Computed values

[MS1] HgS3Zn2 [R3], neutral missing mercury atom (site 1 of 2), 24-atom host supercell, chemical potentials taken from the elemental phases (remark: doubtful: it includes the strain energy of another functional's geometry): formation enthalpy = 2.62 eV
[MS-B86bl] Mg4NiSc5 [P4/mmm], cadmium substitutional on magnesium (site 1 of 2), 25% Cd-doped (remark: doubtful: a missing or small moment may come from starting with too little spin, or none): net spin magnetisation per cell = 0.001 Bohr magnetons, largest on-site spin moment = 0.000 Bohr magnetons
[r2SCAN meta-GGA] rhombohedral B13C2, nitrogen substitutional on boron (next to 5 B and 1 C), on 1 of 52 sublattice sites: mean density of states in a window of roughly ±0.4 eV centred on E_F = 0.158 states/eV per atom
[r2SCAN meta-GGA] GaLa3O [P4/mmm], (110)-oriented surface, t_film = 5.3 Å: specific surface energy = 0.69 J/m^2
[HSE06 hybrid DFT] AgIMg2O6 [R3]: calculated HOMO-LUMO gap = 2.325 eV
[HSEsol] As2InK2Li [Cmce], (010)-oriented surface, t_film = 7.8 Å: calculated bandgap = 1.01 eV
[HSE06 hybrid DFT] Au2Cu3InSn6 [P-3m1], (10-10)-oriented surface, t_film = 11.2 Å (remark: doubtful: it includes the strain energy of another functional's geometry): specific surface energy = 0.57 J/m^2
[r²SCAN+SOC] A15 PtTi3, iridium substitutional on platinum, 12.5% Ir-doped: mean density of states in a window of roughly ±0.4 eV centred on E_F = 1.171 states/eV per atom